| crystal | symmetry | functional | formation energy [eV/atom] |
|---|---|---|---|
| tetragonal Sr<sub>2</sub>HfTiO<sub>6</sub> | I4/m | r2SCAN | -3.61 |
| monoclinic TiTaSi<sub>4</sub> | C2/m | PET-OMAD-S (machine-learned potential) | -0.55 |